compound  symmetry  method  shear modulus G [GPa]  modulus of elasticity in tension [GPa]
BaHf(PO4)2  C2/m, no. 12  r²SCAN+rVV10  39  98
Sc2Ir5BeB2  P4/mbm, no. 127  r2SCAN meta-GGA  134  341
MnIn17Mo3O36  P1, no. 1  r2SCAN meta-GGA  65  172
Ba2AgTe4  P-4m2, no. 115  r2SCAN meta-GGA  17  45
TlBiS2  R-3m, no. 166  r2SCAN meta-GGA  24  61
Ba2Cu2HfSe5  C2/m  r²SCAN+rVV10  29  73
In2SnBr6  R3  r²SCAN+rVV10  4  11
V2P  Pnma, no. 62  r²SCAN+rVV10  118  301